Within DFT-HSE06, a substitutional Pb impurity at the Ti site (6-fold site) in alpha-Ti3AlC2 (1 out of 24) is found to have a DOS near E_F (about ±0.4 eV) of 0.219 states/eV per atom.
A neutral In-on-Pd antisite (site 3 of 5) in Pd12InSb3 [P4/mmm] (32-atom cell) was studied in DFT-r2SCAN, where its DOS near E_F (about ±0.4 eV) equals 0.502 states/eV per atom.
Within PBEsol+SOC, AlB2-type MnB2 [P6/mmm, #191] is found to have a DOS near E_F (about ±0.4 eV) of 0.267 states/eV per atom, a largest local magnetic moment (spin contribution) of 2.386 Bohr magnetons and a maximum absolute local orbital moment of 0.007 Bohr magnetons. When it is measured, the ordered moment is 2.6 μB (for Mn, 77 K).
Within optB86b-vdW, La3Ru [Pnma] is found to have a DOS near E_F (about ±0.4 eV) of 1.166 states/eV per atom.
LaCu2GaGe [I4mm, #107] was studied in DFT (LDA), where its DOS near E_F (about ±0.4 eV) equals 0.376 states/eV per atom.
TiV3C2AsP [Cm, #8] was studied in DFT-r2SCAN (remark: doubtful: the average over energy may be far from the value at the Fermi level itself, and can even change the other way), where its DOS near E_F (about ±0.4 eV) equals 0.392 states/eV per atom.
A neutral P monovacancy (site 2 of 4) in Hf3ZrP4 [P3m1, #156] (32-atom supercell) was studied in MS-B86bl, where its DOS near E_F (about ±0.4 eV) equals 0.330 states/eV per atom.
Neutral O at an interstitial site in Mg4La2IrCu [Amm2, #38] (24-atom supercell) was studied in r²SCAN+D3(BJ), where its DOS near E_F (about ±0.4 eV) equals 0.524 states/eV per atom.
Within mBEEF, Ti6AsPO [Cm] is found to have a DOS near E_F (about ±0.4 eV) of 0.650 states/eV per atom.
Within HSEsol, a neutral Pd monovacancy (12-fold site) in SrPd3P [C2/m, #12] (30-atom supercell) is found to have a DOS near E_F (about ±0.4 eV) of 0.331 states/eV per atom.
Within r²SCAN+SOC, a substitutional Sb impurity at the W site (site 3 of 3) in V2W3C2N3 [P3m1, #156] (1 out of 12) is found to have a DOS near E_F (about ±0.4 eV) of 0.267 states/eV per atom.
Within DFT-r2SCAN, the (110) face of PtGe2 [Pnnm, #58] (4.2-Å-thick slab) is found to have a DOS near E_F (about ±0.4 eV) of 0.715 states/eV per atom.